Calculated properties

- the gas-phase ligand exchange Ta(CH3)2F3 + Al(CH3)3 → Ta(CH3)3F2 + Al(CH3)2F: PBE0-D3(BJ)//ωB97X-D3(BJ) (remark: not checked against measurements) ΔH of reaction at 298 K -14.7 kJ/mol
- ZrO₂:Lu (Pca2₁, 6.25% cation-site substitution, 1.56% of O sites vacant for charge balance), (111) film at -2% biaxial strain, one quasi-random Zr30Lu2O63 cell, uniform polarization reversal through the tetragonal structure: r2SCAN (remark: not checked against measurements) end-point energy difference of the switching path (final minus initial) at fixed dopant arrangement 8.6 meV per formula unit, half the switched polarization along c 50.0 μC/cm²
- trigonal Nb₂N [P-31m], Rh diffusion via vacancies, on Nb's site, paired with a vacancy of Nb: PBEsol on r²SCAN geometries (remark: not checked against measurements) binding energy of the solute–vacancy pair (positive values mean binding) 0.52 eV
- atomic phosphorus adsorbed on the Co–Si-terminated (110) surface of CoSi₂, 1.2 P atoms/nm², most stable site: rev-vdW-DF2 P height above the topmost atoms of the clean surface 1.58 angstrom, P–Si nearest-neighbour distance 2.24 angstrom, P–Co nearest-neighbour distance 2.39 angstrom, net charge on phosphorus (Bader partitioning) -0.73 e
- F-terminated α-cristobalite SiO₂(101) (4.9 F/nm²), surface Si atom (bonded to F and 3 O, and to N of the adsorbate; 1.3 Å below the adsorbate-free surface's top heavy atom) beside intact adsorbed N2H4, coverage 0.61 per nm²: HSE06 ΔSCF on r²SCAN+rVV10 geometries (remark: its lab check passed, but had no case like this) Si 2p3/2 BE (vs. E_vac of the adsorbate-free surface, one-point calibration to experiment) 109.98 eV, XPS chemical shift of Si 2p3/2 from the substrate component 0.13 eV
- a-InGaZnO₄ cooled at a rate of 3 × 10¹² K/s, O atom (bonded to 1 In, 1 Ga and 1 Zn; 2.54 Å from the defect) at interstitial H (charge +1; as a hydroxyl; nearest metals Ga at 2.2 Å, Zn at 2.4 Å, Zn at 2.4 Å, Zn at 2.5 Å and In at 2.7 Å): LAK on r²SCAN geometries (remark: such values missed their lab check; a learned potential made the glass) electric quadrupole coupling constant C_Q of the O-17 nucleus 4.13 MHz
- polar o-phase (Pca21) Hf₀.₅Zr₀.₅O₂ (100) film with 6 layers of metal ions and vacuum on both sides, polar axis c, Hf and Zr in alternate planes, with 1 × (3 O replaced by 2 N) on each face per 26 Å² cell: r²SCAN+rVV10 (remark: not checked against measurements; the bare film is only metastable) energy of the substituted film plus released H₂O minus that of the bare film plus consumed NH₃, per 3 O replaced by 2 N 5.454 eV, ionisation potential shift relative to the clean slab (measured from the bulk valence band maximum, averaged over the two faces) 0.22 eV
- the reaction HCOOH* → HCOO* + H* on Mo(321) precovered with 1.2 PhEt per nm², 1.67 nm² cell, PhEt: ethylbenzene: r²SCAN+rVV10//rev-vdW-DF2 (remark: the same calculation in rev-vdW-DF2 missed its lab check on clean surfaces' barriers) energy barrier for the surface reaction from the adsorbed initial state 0.56 eV, reverse activation energy relative to the separately adsorbed products 1.97 eV